Calculated properties

CoPdPt₂Cu₁₀ in Pm, no. 6 / BLYP (remark: doubtful: it includes the strain energy of another functional's geometry) / enthalpy of formation: 0.06 eV per atom
Ba₂YAg₃Bi₄ in P-4m2, no. 115, V_{Bi}× center (site 1 of 3), 30-atom cell, μ_i = μ_i(pure element) / rev-vdW-DF2 (remark: doubtful: it includes the strain energy of another functional's geometry) / ΔE_f: 0.98 eV
NiZnAl4 in I41/amd / DFT (LDA) / density of states N(E) averaged over approximately E_F ± 0.4 eV: 0.303 states/eV per atom
Ca5Ag3 in Fmmm, neutral Ca-on-Ag antisite (9-fold site), 32-atom cell, Ag-rich / DFT-r2SCAN / ΔE_f: 2.55 eV
SrPd₂P₄ in I4/mmm, no. 139, (100) slab, 6.9 Å thin film / DFT-r2SCAN (remark: doubtful) / workfunction: 4.30 eV
HfTiCu, (110) surface slab, ~11 Å thick, outermost Cu replaced by Au / DFT-HSE06 / calculated band gap: 0.00 eV
Ti₂CoCu in P4mm, no. 99, (110) slab, 4.3 Å thin film / DFT-r2SCAN / γ_surf: 1.96 J/m^2
CdSnBi2 in I-42d, (110) surface, 4.7 Å film / PET-OMAD-S (machine-learned potential) / γ_surf: 0.32 J/m^2
SrMg₂Ir₂, (100) surface slab, roughly 11 angstroms thick, using the ordered phase's crystallographic axes, outermost iridium atoms replaced by rhodium / DFT (LDA) / workfunction: 3.91 eV
Mg₅AuZn₂ in Fmmm, no. 69, Auᵢ× center, supercell of 32 atoms / DFT-HSE06 / density of states N(E) averaged over approximately E_F ± 0.4 eV: 0.268 states/eV per atom
InAl5AsSb5 in P3m1 / AM05 / calculated maximum gap around the Fermi energy: 0.588 eV / calculated electronic gap between occupied and empty levels: 0.588 eV
SrRhGe₂Si in I4mm, no. 107, Si_{Ge}× center, 25-atom cell, μ_i = μ_i(pure element) / DFT-r2SCAN / ΔE_f: -0.02 eV